Computed values

Within DFT (PBEsol), rutile TiO2 with 2 Y for Ti and 1 O vacancy in 8 formula units (lowest arrangement found, (001) film at +2% biaxial strain, space group Imm2, the ideal rutile cell's axes a ≤ b, single domain at 0 K and fixed strain) (remark: the same calculation in r2SCAN+rVV10 missed its lab check; undoped rutile TiO2 comes out much too soft) is found to have a mean static permittivity of 38.9, a static permittivity normal to the film of 39.8, a static permittivity along a of 38.5, a static permittivity along b of 38.5 and a static permittivity along c of 39.8.
anatase TiO2 ((112) film at -0.5% biaxial strain, space group C2/c, the ideal anatase cell's axes a ≤ b, single domain at 0 K and fixed strain) was studied in DFT-LDA (remark: the same calculation in r2SCAN+rVV10 missed its lab check), where its mean static permittivity equals 44.0, its static permittivity normal to the film equals 48.0, its static permittivity along a equals 52.4, its static permittivity along b equals 52.4 and its static permittivity along c equals 27.2.
polar orthorhombic (Pca21) ZrO2 with Lu on 6.25% of the cation sites and compensating vacancies on 1.56% of the O sites ((111) film, ε_xx = ε_yy = -2%, single SQS cell (Zr30Lu2O63)) was studied in DFT-LDA (remark: not checked against measurements), where its mean static permittivity (at fixed strain) equals 23.9, its static permittivity normal to the film (at fixed strain) equals 24.2, its mean optical permittivity equals 5.42, its static permittivity along the long axis a (at fixed strain) equals 20.0, its static permittivity along b (at fixed strain) equals 24.6 and its static permittivity along the polar axis c (at fixed strain) equals 27.1.
ZrO2, tetragonal, S.G. P42/nmc (epitaxially strained to the (101) plane of the polar phase at +2% biaxial strain, in its own lowest-energy orientation) was studied in DFT (PBEsol) (remark: the same calculation in r2SCAN+rVV10 missed its lab check), where its mean static permittivity (at fixed strain) equals 49.3, its static permittivity normal to the film (at fixed strain, with its fourfold axis at about 45° to the film's normal) equals 39.6, its lowest principal static permittivity (at fixed strain) equals 18.6, its middle principal static permittivity (at fixed strain) equals 61.8 and its highest principal static permittivity (at fixed strain) equals 67.4.
Sn-doped m-ZrO2 (space group P21/c), 3.12 cat.% Sn, with uncompensated O vacancies at 1.56% of O sites (zero pressure, one Zr31SnO63 SQS) was studied in DFT (PBEsol) (remark: not checked against measurements), where its mean static permittivity (at fixed strain) equals 21.5, its mean optical permittivity equals 5.45, its lowest principal static permittivity (at fixed strain) equals 17.7, its middle principal static permittivity (at fixed strain) equals 22.5 and its highest principal static permittivity (at fixed strain) equals 24.2.
tantalum- and nitrogen-doped tetragonal Hf0.5Zr0.5O2 (space group P42/nmc) with Ta on 3.12% of the cation sites and N on 1.56% of the anion sites (zero pressure, one Zr16Hf15TaO63N SQS) was studied in HSE06 hybrid DFT (remark: the same calculation in r2SCAN+rVV10 missed its lab check; functionals disagree widely), where its mean static permittivity (at fixed strain) equals 68.1, its lowest principal static permittivity (at fixed strain) equals 18.6, its middle principal static permittivity (at fixed strain) equals 84.7 and its highest principal static permittivity (at fixed strain) equals 100.9.
orthorhombic Pca2_1 Hf0.5Zr0.5O2 with Y and Ce on 12.5% and 6.25% of the cation sites and compensating V_O on 3.12% of the O sites (zero pressure, one Hf13Zr13Y4Ce2O62 SQS) was studied in r2SCAN meta-GGA (remark: the polar phase is strongly distorted; a more distorted form of the stress-free polar phase is lower), where its mean static permittivity (at fixed strain) equals 29.0, its static permittivity along the long axis a (at fixed strain) equals 23.6, its static permittivity along b (at fixed strain) equals 28.4 and its static permittivity along the polar axis c (at fixed strain) equals 34.9.
magnesium-doped ZrO2, monoclinic P21/c polymorph, 6.25% cation-site substitution, 3.12% of O sites vacant as compensation (zero pressure, one Zr30Mg2O62 SQS) was studied in DFT-LDA, where its mean static permittivity (at fixed strain) equals 18.5, its lowest principal static permittivity (at fixed strain) equals 16.0, its middle principal static permittivity (at fixed strain) equals 19.2 and its highest principal static permittivity (at fixed strain) equals 20.3.